DFT results

PtCaSi in P213, (110) slab by r2SCAN meta-GGA → work function 2.92 eV
Co4Mn3Ge in I4/mmm, (112) slab by r2SCAN meta-GGA → work function 4.01 eV
YCa3O4 in I4/mmm, (100) slab by DFT (PBEsol) → work function 2.80 eV
Sc6O5N in Pmmm, (103) slab by r2SCAN meta-GGA → work function 2.34 eV
Zr3Li2NaSe4S2 in Fddd, (130) slab by r2SCAN meta-GGA → work function 3.43 eV
Bi3O3S in P-31m, (0001) surface by r2SCAN meta-GGA → work function 3.73 eV
Sc2ZrN3 in P-3m1, (10-12) surface by r2SCAN meta-GGA → work function 2.14 eV
Zn2Rb2Sb2I in I4/mmm, (105) slab by r2SCAN meta-GGA → work function 3.70 eV
KTaSe2 in P63/mmc, (0001) surface by r2SCAN+rVV10 → work function 2.23 eV
Ir3Ge in I4/mcm, (101) slab by r2SCAN meta-GGA → work function 4.98 eV
OsReTaTi in R-3m, (11-20) slab by r2SCAN meta-GGA → work function 4.80 eV
CoAl3 in P63/mmc, (10-10) surface, no spin by r2SCAN meta-GGA → work function 3.84 eV
Sc2SCl2 in P-3m1, (0001) surface by r2SCAN+rVV10 → work function 4.06 eV
V2BeSi3 in C2221, (101) surface by r2SCAN meta-GGA → work function 4.53 eV
TaAu2 in Cmcm, (001) surface by r2SCAN+rVV10 → work function 4.99 eV
Sn4As3Se in I4/mmm, (101) surface by DFT (PBEsol) → work function 4.45 eV
Sc2SiBSe in P63/mmc, (21-30) slab by r2SCAN meta-GGA → work function 3.94 eV
Pd3MgCa2 in R-3m, (02-21) slab by r2SCAN meta-GGA → work function 3.14 eV
BeSrSi in P63/mmc, (11-24) slab by r2SCAN meta-GGA → work function 3.26 eV
Pt6TaHf2 in Cmcm, (110) slab by r2SCAN meta-GGA → work function 4.31 eV
Po2Te3 in C2/m, (20-1) slab by r2SCAN+rVV10 → work function 4.81 eV
K2H in P-3m1, (02-23) slab by r2SCAN meta-GGA → work function 1.98 eV
Ga2CuNb in P4/mmm, (101) slab by r2SCAN meta-GGA → work function 4.30 eV
Hf2MgLuN4 in Imma, (110) slab by r2SCAN meta-GGA → work function 1.83 eV